DFT results

With ωB97M-V/SMD//B3LYP-D4 with no outer waters, we obtain for the uncharged aqueous species [Ga(H₂PO₄)₃(H₂O)₃] (octahedral, singlet, ligand bound by 3 phosphoryl O, protonated at phosphoryl O ×6; ligand, in any protonation state: phosphate) (remark: a structure keeps a stray imaginary mode) a lowest Wiberg bond order from Ga to the ligand's phosphoryl O of 0.47, a highest Wiberg bond order from Ga to the ligand's phosphoryl O of 0.49, a lowest Wiberg bond order from Ga to water of 0.34 and a highest Wiberg bond order from Ga to water of 0.38.